First-principles data

r2SCAN meta-GGA predicts that PtSSe (space group C2) (remark: doubtful: it includes the strain energy of another functional's geometry) has an energy relative to the P3m1 ordering of -7.918 meV per atom.
r2SCAN meta-GGA predicts that CsRbZrF6 (space group P-3m1) (P-3m1 order with 0% unlike pairs) (remark: doubtful: it includes the strain energy of another functional's geometry) has an energy relative to the P3m1 ordering of -3.401 meV per atom.
DFT (PBE) gives TaWMoP<sub>3</sub> (space group P-6m2, No. 187) (ordering with P-6m2 symmetry, 0% of pairs unlike) (remark: doubtful: it includes the strain energy of another functional's geometry) an energy relative to the P3m1 ordering of -10.95 meV per atom.
GFN1-xTB (tight binding) gives W2S3Se (space group P-3m1) an energy relative to the P3m1 ordering of 4.252 meV per atom.
DFT-LDA predicts that Mo2SSeTe2 (space group P-6m2, hexagonal) (P-6m2 ordering, 14% unlike pairs) has an energy relative to the P3m1 ordering of 1.060 meV per atom.
PBE+D3(BJ) gives Mo2SSe3 (space group P-6m2) an energy relative to the P3m1 ordering of 1.147 meV per atom.
HSE03 gives YScInN3 (space group P-3m1) (P-3m1 order with 33% unlike pairs) (remark: doubtful: it includes the strain energy of another functional's geometry) an energy relative to the P3m1 ordering of 1.115 meV per atom.
PET-MAD-S 1.6 (machine-learned potential) predicts that HfSeTe (space group P2<sub>1</sub>/m, No. 11) (remark: doubtful: it includes the strain energy of another functional's geometry) has an energy relative to the P3m1 ordering of -1.984 meV per atom.